Q: What does PBEsol give for monoclinic Ag₂AuSb₄ [C2/m]?
A: The near-Fermi-level density of states (DOS, window half-width ≈ 0.2 eV) is 0.488 states/eV per atom, the arithmetic mean of the Voigt and Reuss shear moduli is 7.17 GPa, the Young's modulus E in the Hill approximation is 20.90 GPa, the Poisson's ratio νH in the Hill approximation is 0.457, the longitudinal sound velocity vl (polycrystalline) is 3.204 km s⁻¹ and the isotropic aggregate VS is 0.901 km s⁻¹.

Q: What does PBEsol give for monoclinic ordered W₀.₂₅Mo₀.₇₅N [C2/m] (uniaxial strain ε = +2% along [001])?
A: The near-Fermi-level density of states (DOS, window half-width ≈ 0.2 eV) is 0.440 states/eV per atom, the strain energy is 6.035 meV/atom and the uniaxial normal stress (compression negative) is 9.887 GPa.

Q: What does LDA (VWN) give for hexagonal SnTiZn [P6₃/mmc]?
A: The near-Fermi-level density of states (DOS, window half-width ≈ 0.2 eV) is 1.016 states/eV per atom, the spin polarisation of the electronic states near the Fermi level is 10.63 % and the maximum local spin moment is 0.510 μ_B.

Task: estimate the rev-vdW-DF2 result for trigonal Hf₂S₂Se₄Ta [P3m1].
Answer: near-Fermi-level density of states (DOS, window half-width ≈ 0.2 eV) 0.327 states/eV per atom

Task: estimate the MS-PBEl result for rhombohedral Ni₃Se₂Tl₂ [R3̄m].
Answer: near-Fermi-level density of states (DOS, window half-width ≈ 0.2 eV) 0.679 states/eV per atom

Q: What does PBEsol give for orthorhombic NiTaTi₂ [Ama2]?
A: The near-Fermi-level density of states (DOS, window half-width ≈ 0.2 eV) is 0.943 states/eV per atom.

Task: estimate the r2SCAN result for rhombohedral AlAs₂B₄Sb₃ [R3m] (uniaxial strain ε = +1.5% along [112̄0]) (remark: doubtful: the cells may differ in a second way, such as a distortion that only some of them made, so their differences needn't come from the stated change).
Answer: near-Fermi-level density of states (DOS, window half-width ≈ 0.2 eV) 0.228 states/eV per atom

Task: estimate the PBEsol result for rhombohedral AsSc₂Te [R3̄m] (uniaxial strain ε = +2% along [112̄0]).
Answer: near-Fermi-level density of states (DOS, window half-width ≈ 0.2 eV) 0.469 states/eV per atom, average Fermi velocity 4.673 10⁵ m/s, strain energy 2.918 meV/atom and uniaxial normal stress (compression negative) 2.086 GPa

Task: estimate the HISS result for 2H-NbS2 [P63/mmc] (started as trigonal prismatic (2H)).
Answer: near-Fermi-level density of states (DOS, window half-width ≈ 0.2 eV) 0.748 states/eV per atom

Task: estimate the HSE06 result for Pd5Ag [C2/m] (+2% biaxial strain in the (001) plane, other dimensions held).
Answer: near-Fermi-level density of states (DOS, window half-width ≈ 0.2 eV) 1.133 states/eV per atom

Task: estimate the PBEsol result for rhombohedral Fe₄Ga₂Ni [R3̄m] (+0.75% (0001) biaxial strain).
Answer: near-Fermi-level density of states (DOS, window half-width ≈ 0.2 eV) 0.482 states/eV per atom, spin polarisation of the electronic states near the Fermi level 8.40 %, maximum local spin moment 2.186 μ_B and mean in-plane stress σ∥ (positive = tensile) 3.190 GPa

Q: What does PBEsol give for Al₂C₃Ti₅ MAX phase ((112̄0) in-plane biaxial strain of +2%, no out-of-plane cell relaxation)?
A: The near-Fermi-level density of states (DOS, window half-width ≈ 0.2 eV) is 0.341 states/eV per atom, the strain energy is 11.89 meV/atom and the mean in-plane stress σ∥ (positive = tensile) is 7.082 GPa.